DFT (r2SCAN) gives V_O in a-In-Ga-O (In:Ga = 1:5) (averaged over O sites coordinated by 3 Ga) (remark: a learned potential made the glass; not checked against measurements) an energy relative to the average O site (charge +2) of 0.01 eV.